Computed values

Calculations on pentakis(dimethylamido)tantalum adsorbed on a full inhibitor layer of bis(dimethylamino)dimethylsilane (bound by SiMe2(NMe2)2 → SiC6H17N2* + ½ H2; 1.9 per nm²), less one molecule per cell, on bare Ru(0001) surface (slab cell with a surface area of 1.57 nm²) with r²SCAN+rVV10 yield a nearest-neighbor distance from the molecule's H to surface Ru of 2.28 Å, an elevation of the precursor's Ta above the highest non-hydrogen atom of the undisturbed layer of 1.0 Å and a net QTAIM (Bader) charge of the adsorbed species of -0.04 e.